orthorhombic Ti<sub>2</sub>GeO<sub>6</sub> in C222 / revPBE (remark: doubtful: it includes the strain energy of another functional's geometry) / energy of mixing from TiO2 and GeO2 in the P6222 structure -20.08 meV/atom